We ran DFT (r2SCAN) on CaIr5Si3 [Pnma] and found that its mean atomic volume is 15.2 A^3/atom.